{"formula": "Al₂PdTi₃", "sg": "Cmmm, no. 65", "xc": "HLE17", "computed electronic band gap [eV]": 0.00}
{"formula": "CuMgP", "sg": "P4/nmm, no. 129", "xc": "HSE06 hybrid DFT", "computed electronic band gap [eV]": 0.66}
{"formula": "Sn₃Ge₂S₂Se₈", "sg": "Cm, no. 8", "case": "2D form, 2 layers", "xc": "sX-LDA", "computed electronic band gap [eV]": 0.68}
{"formula": "Cu₂UAs₂", "sg": "P3̄m1, no. 164", "xc": "HSE06 hybrid DFT", "computed electronic band gap [eV]": 0.00}
{"formula": "TlSe-type GaInTe₂(100) surface", "sg": "I4/mcm, no. 140", "case": "12.4 Å film", "xc": "HSE06 hybrid DFT", "computed electronic band gap [eV]": 0.58}
{"formula": "Bi₃TaLi₁₂O₁₆", "sg": "R3m, no. 160", "xc": "PBEsol0", "computed electronic band gap [eV]": 4.07}
{"formula": "ScHfAs", "sg": "Pmm2, no. 25", "xc": "r2SCAN meta-GGA", "computed electronic band gap [eV]": 0.00}
{"formula": "AlNiCoNb", "sg": "F4̄3m, no. 216", "xc": "v2-sregTM", "computed electronic band gap [eV]": 0.00}
{"formula": "Zr3Ni", "sg": "Cmcm", "case": "(100) surface, 8.0 Å film", "xc": "HSE06 hybrid DFT", "computed electronic band gap [eV]": 0.00}
{"formula": "In2PSb", "sg": "P21/m", "case": "(010) surface, 11.0 Å film", "xc": "HSE06 hybrid DFT", "computed electronic band gap [eV]": 0.00}
{"formula": "tetragonal FeSi₂(101) surface", "case": "7.1 Å film", "measured": "bulk FeSi2 (β, Cmce): band gap 0.87 eV (pseudo-direct, approximate)", "xc": "SG4", "computed electronic band gap [eV]": 0.00}
{"formula": "Co2ZnSi", "sg": "Fm-3m", "xc": "DFT-LDA", "computed electronic band gap [eV]": 0.00}